clean Ru(0001) surface, reaction C7H18NSi* + H2O → SiMe3(NEt2) + OH* at a full inhibitor layer of (diethylamino)trimethylsilane (bound by SiMe3(NEt2) → SiC7H18N* + ½ H2; 1.9 per nm²), 1.57 nm² slab cell, gas phase at 10 Pa / transition-state theory on r2SCAN+rVV10 (remark: this method missed its lab check on layers' densities and losses; includes a rearrangement of the surface) / Arrhenius E$_{a}$ of the reaction from the adsorbed state at 250 °C: 0.52 eV / log10 of the first-order pre-exponential factor for reaction of the adsorbed species in s⁻¹ at 250 °C: 11.8 / log k (base 10, k in s⁻¹) for the surface reaction from the adsorbed state at 250 °C: 6.8
chlorinated monoclinic HfO2(-111), with 2.3 terminal Cl and 6.9 bridging Cl per nm², tricarbonyl(2,3-dimethylbutadiene)ruthenium adsorbed, 1.31 nm² cell / rev-vdW-DF2//r2SCAN+rVV10 (remark: not checked against measurements; includes the strain of a crowded layer) / molecular adsorption energy, E(surface + molecule) − E(surface) − E(molecule): -0.52 eV
Mo(110), with half a layer of O in threefold hollows (2×1), reaction Ru(tmm)(CO)3 → Ru(tmm)(CO)2* + CO* (Ru(tmm)(CO)3 = tricarbonyl(trimethylenemethane)ruthenium) at a full inhibitor layer of butanethiol (bound by BuSH → C4H9S* + ½ H2; 5.0 per nm²), 1.82 nm² cell, gas at 10 Pa / transition-state theory on optB88-vdW//r2SCAN+rVV10 (remark: not checked against measurements; a higher saddle may lie on the way; with estimated vibrations) / log10(r$_{net}$ / s⁻¹) per site at 150 °C, competing reactions neglected: -31.2 / log10(r$_{net}$ / s⁻¹) per site at 250 °C, competing reactions neglected: -25.5 / log10(r$_{net}$ / s⁻¹) per site at 350 °C, competing reactions neglected: -22.8
AlN(0001), with NH2 on three in four of the top Al atoms and NH3 on the rest, carrying the product of N-H* + Ru(acac)3 → N-Ru(acac)2* + Hacac, H2 adsorbed, 1.00 nm² slab cell, gas phase at 10 Pa / transition-state theory on rev-vdW-DF2//r2SCAN+rVV10 (remark: not checked against measurements; the polar slab has an unscreened field; the precursor's own reaction is doubtful) / log10 of the equilibrium fractional coverage by the intact molecule at 250 °C, ignoring reactions: -8.1
a-Al$_{2}$O$_{3}$ (7.2 OH/nm²), reaction O-H* + ZnEt2 → O-ZnEt* + C2H6 (ZnEt2 = diethylzinc) at a full inhibitor layer of aniline (bound by aniline + OH* → C6H6N* + H2O; 4.5 per nm²), less one molecule per cell,, 1.11 nm² slab cell, gas phase at 10 Pa / transition-state theory on ωB97M-V//r2SCAN+rVV10 (remark: not checked against measurements; one patch of a glass that a learned potential made; the slab has a lower form; with estimated vibrations) / log10 of the rate constant of the reverse reaction in s⁻¹ at 250 °C: -4.4 / log10 of the reaction probability per impingement at T = 250 °C: -8.7
clean W(110) surface, isopropoxodimethylaluminium adsorbed on a full inhibitor layer of butanethiol (bound by BuSH → C4H9S* + ½ H2; 6.1 per nm²), supercell area of 1.48 nm² / rev-vdW-DF2//r2SCAN+rVV10 (remark: not checked against measurements) / molecular adsorption energy, E(surface + molecule) − E(surface) − E(molecule): -0.33 eV
clean TiN (100) facet, reaction [C4H7O]* + Mo(CO)6 → [C4H7O]Mo(CO)5* + CO at a full inhibitor layer of butanal (bound by butanal → C4H7O* + ½ H2; 5.6 per nm²), supercell area of 1.78 nm² / rev-vdW-DF2//r2SCAN+rVV10 (remark: not checked against measurements; an unconfirmed saddle) / TS energy relative to separated reactants: 2.44 eV / surface reaction barrier starting from the adsorbed state: 2.88 eV
OH-terminated wz-CoO(0001), 5.7 bridge-bonded OH per nm², a model for cobalt's native oxide, reaction C2H5O* → C2H4 + OH* at a full inhibitor layer of ethanol (bound by EtOH + OH* → C2H5O* + H2O; 5.7 per nm²), supercell area of 1.40 nm² / transition-state theory on HSE06-D3(BJ)//r2SCAN+rVV10 (remark: r2SCAN+rVV10 missed its lab check on layers' densities and losses; the initial surface has a lower form; the loss may only thin the layer; the reference surface relaxed to a lower form; with estimated vibrations) / log10(r$_{net}$ / s⁻¹) per site at 150 °C, competing reactions neglected: -9.5 / log10(r$_{net}$ / s⁻¹) per site at 250 °C, competing reactions neglected: -5.1 / log10(r$_{net}$ / s⁻¹) per site at 350 °C, competing reactions neglected: -2.1 / log10(r$_{net}$ / s⁻¹) per site at 450 °C, competing reactions neglected: 0.1
clean Pt(111) surface, reaction [C4H9S]* + MoCl5 → Cl* + [C4H9S]MoCl4 at a full inhibitor layer of butanethiol (bound by BuSH → C4H9S* + ½ H2; 5.4 per nm²), 1.67 nm² slab cell, gas phase at 10 Pa / transition-state theory on optB88-vdW//r2SCAN+rVV10 (remark: not checked against measurements; each molecule is taken to wait as the bound ion; its electronic state is in doubt; the separated products may be too high; with estimated vibrations) / E$_{a}$ for desorption of the gaseous product (Arrhenius, 400 °C): 1.39 eV / decadic logarithm of the rate constant for release of the gaseous product from the surface in s⁻¹ at 400 °C: 9.6
bare Cu(111), reaction [C4H9S]* + Co(CO)3(NO) → [C4H9S]Co(CO)2(NO)* + CO at a full inhibitor layer of butanethiol (bound by BuSH → C4H9S* + ½ H2; 6.1 per nm²), 1.48 nm² cell, gas at 10 Pa / transition-state theory on optB88-vdW//r2SCAN+rVV10 (remark: not checked against measurements; from a constrained structure, not a true saddle; the final products' energy is unknown; with estimated vibrations) / log10(r$_{net}$ / s⁻¹) per site at 150 °C, competing reactions neglected: -41.8 / log10(r$_{net}$ / s⁻¹) per site at 250 °C, competing reactions neglected: -33.8 / log10(r$_{net}$ / s⁻¹) per site at 350 °C, competing reactions neglected: -28.4
clean Rh(111) surface, reaction [C5H14NSi]* + Ru(EtCp)2 → EtCp* + [C5H14NSi]Ru(EtCp)* (Ru(EtCp)2 = bis(ethylcyclopentadienyl)ruthenium) at a full inhibitor layer of (dimethylamino)trimethylsilane (bound by SiMe3(NMe2) → SiC5H14N* + ½ H2; 2.0 per nm²), 0.99 nm² slab cell, gas phase at 10 Pa / transition-state theory on optB88-vdW//r2SCAN+rVV10 (remark: not checked against measurements; crowded by its periodic images; from a constrained structure, not a true saddle; its electronic state is in doubt; r2SCAN+rVV10's magnetism here may be an artefact; the final products' energy is unknown; with estimated vibrations) / log10(r$_{net}$ / s⁻¹) per site at 150 °C, competing reactions neglected: -58.8 / log10(r$_{net}$ / s⁻¹) per site at 250 °C, competing reactions neglected: -47.5 / log10(r$_{net}$ / s⁻¹) per site at 350 °C, competing reactions neglected: -40.1
amorphous WO3 with 4.1 OH per nm² (a model of tungsten's native oxide), reaction Mo(cht)(CO)3 → Mo(cht)(CO)2* + CO (Mo(cht)(CO)3 = tricarbonyl(cycloheptatriene)molybdenum), 1.46 nm² cell / HSE06-D3(BJ)//r2SCAN+rVV10 (remark: not checked against measurements; one patch of a glass that a learned potential made) / E(separated products) − E(separated reactants): 0.52 eV / ΔE, separated reactants → separated products, annealed surface: 0.28 eV
bare cubic TaN(100), distorted, reaction [C2H5O]* + HfCl4 → Cl* + [C2H5O]HfCl3 at a full inhibitor layer of ethanol (bound by EtOH → C2H5O* + ½ H2; 7.8 per nm²), less one molecule per cell,, 1.54 nm² cell / r2SCAN+rVV10 (remark: not checked against measurements; a higher saddle may lie on the way; an unconfirmed saddle; its electronic state is in doubt; the ideal slab's distortion is peculiar to this cell) / surface reaction barrier starting from the adsorbed state: 2.46 eV
amorphous SiO2 with 4.1 OH per nm², reaction O-H* + MoCl5 → O-MoCl4* + HCl at a full inhibitor layer of (dimethylamino)dimethyl(3,3,3-trifluoropropyl)silane (bound by SiMe2(C2H4CF3)(NMe2) + H* → SiC5H10F3* + C2H7N; 2.1 per nm²), less one molecule per cell,, 1.45 nm² cell / r2SCAN+rVV10 (remark: not checked against measurements; one patch of a glass that a learned potential made; the slab has a lower form) / TS energy relative to separated reactants: -0.05 eV / surface reaction barrier starting from the adsorbed state: 0.84 eV / change in transition-state energy on inhibition, inhibited minus uninhibited, most favourable site on each surface: 0.36 eV / adsorbed-product state energy with respect to the isolated reactants: -0.46 eV / E(separated products) − E(separated reactants): -0.38 eV
bare WC(0001), ending in W, reaction C4H12NSi* → CH3* + C3H9NSi* at a full inhibitor layer of (dimethylamino)trimethylsilane (bound by SiMe3(NMe2) → SiC4H12N* + CH3*; 1.1 per nm²), 0.88 nm² cell / transition-state theory on rev-vdW-DF2//r2SCAN+rVV10 (remark: r2SCAN+rVV10 missed its lab check on layers' densities and losses; faster ways of decomposing weren't searched; the product can fall back, so it assumes a further step that takes 1 s; the products may lie far above their lowest places; with estimated vibrations) / log10(r$_{net}$ / s⁻¹) per site at 150 °C, competing reactions neglected: 1.6 / log10(r$_{net}$ / s⁻¹) per site at 250 °C, competing reactions neglected: 1.2 / log10(r$_{net}$ / s⁻¹) per site at 350 °C, competing reactions neglected: 1.0 / log10(r$_{net}$ / s⁻¹) per site at 450 °C, competing reactions neglected: 0.8
ZnO(0001) (wurtzite, hydroxylated, bridging OH 5.6/nm²), HfCl4 adsorbed on a full inhibitor layer of butanethiol (bound by BuSH + OH* → C4H9S* + H2O; 5.5 per nm²), 1.44 nm² slab cell, gas phase at 10 Pa / transition-state theory on HSE06-D3(BJ)//r2SCAN+rVV10 (remark: not checked against measurements; the polar slab has an unscreened field; with estimated vibrations) / log10 of the equilibrium fractional coverage by the intact molecule at 250 °C, ignoring reactions: -9.6
Si(110), with one H on each top Si atom, reaction Si-H* + Ru(tmm)(CO)3 → Si-Ru(CO)3(tmm·H)* (Ru(tmm)(CO)3 = tricarbonyl(trimethylenemethane)ruthenium), 1.25 nm² cell / optB88-vdW//r2SCAN+rVV10 (remark: r2SCAN+rVV10 missed its lab check on barriers; from a constrained structure, not a true saddle) / surface reaction barrier starting from the adsorbed state: 1.66 eV / TS energy relative to separated reactants: 1.15 eV
germanium (100) surface, 2×1 dimer reconstruction, with one hydrogen atom on each dimer atom, reaction PH2(tBu) → PH2* + tBu* (PH2(tBu) = (tert-butyl)phosphine), supercell area of 1.28 nm² / r2SCAN+rVV10 (remark: not checked against measurements) / adsorbed-product state energy with respect to the isolated reactants: 1.03 eV
β-Si3N4(0001) with 6.0 OH and 6.0 NH per nm², carrying the product of O-H* + Ru(EtCp)(NC4H4) → O-Ru(EtCp)* + pyrrole, H2 adsorbed, supercell area of 1.50 nm² / transition-state theory on ωB97M-V//r2SCAN+rVV10 (remark: not checked against measurements; the slab has a lower form) / E$_{a}$(molecular desorption, 250 °C) in the Arrhenius rate law: 0.49 eV / log10(k$_{des}$/s⁻¹) for molecular desorption at 150 °C: 9.4 / log10(k$_{des}$/s⁻¹) for molecular desorption at 250 °C: 10.5 / log10(k$_{des}$/s⁻¹) for molecular desorption at 350 °C: 11.3 / log10(k$_{des}$/s⁻¹) for molecular desorption at 450 °C: 11.8
disordered RuO$_{2}$ layer on Ru(0001), with 3.8 OH per nm² (a model of ruthenium's native oxide), reaction [C4H9S]* + Hf(NMe2)4 → NMe2* + [C4H9S]Hf(NMe2)3 (Hf(NMe2)4 = tetrakis(dimethylamido)hafnium) at a full inhibitor layer of butanethiol (bound by BuSH + OH* → C4H9S* + H2O; 3.8 per nm²), less one molecule per cell,, 1.57 nm² slab cell, gas phase at 10 Pa / transition-state theory on r2SCAN+rVV10 (remark: not checked against measurements; from a constrained structure, not a true saddle; its electronic state is in doubt; one patch of a glass that a learned potential made; the reference layer relaxed to a lower form; the separated products may be too high; the true top may be higher; with estimated vibrations) / log10(r$_{net}$ / s⁻¹) per site at 150 °C, competing reactions neglected: -7.7 / log10(r$_{net}$ / s⁻¹) per site at 250 °C, competing reactions neglected: -5.6 / log10(r$_{net}$ / s⁻¹) per site at 350 °C, competing reactions neglected: -4.2
a-Ta$_{2}$O$_{5}$ (4.7 OH/nm²), reaction O-H* + MoCl5 → O-MoCl4* + HCl at a full inhibitor layer of butylphosphonic acid (bound by BuPO3H2 + OH* → PC4H10O3* + H2O; 4.7 per nm²), less one molecule per cell,, 1.27 nm² slab cell, gas phase at 10 Pa / transition-state theory on r2SCAN+rVV10 (remark: not checked against measurements; from a constrained structure, not a true saddle; one patch of a glass that a learned potential made; the reference layer relaxed to a lower form; the slab has a lower form; with estimated vibrations) / log10 of the first-order pre-exponential factor for reaction of the adsorbed species in s⁻¹ at 400 °C: 13.2
clean Co(0001) surface, tetrakis(ethylmethylamido)hafnium adsorbed, supercell area of 1.47 nm² / r2SCAN+rVV10 / molecular adsorption energy, E(surface + molecule) − E(surface) − E(molecule): -2.61 eV
4H-SiC(0001), with one H on each top Si atom, reaction Ru(dmbd)(CO)3 → Ru(dmbd)(CO)2* + CO (Ru(dmbd)(CO)3 = tricarbonyl(2,3-dimethylbutadiene)ruthenium), 0.98 nm² cell / optB88-vdW//r2SCAN+rVV10 (remark: r2SCAN+rVV10 missed its lab check on barriers; on the hexagonally stacked one of this polytype's two terraces) / surface reaction barrier starting from the adsorbed state: 1.62 eV / TS energy relative to separated reactants: 1.01 eV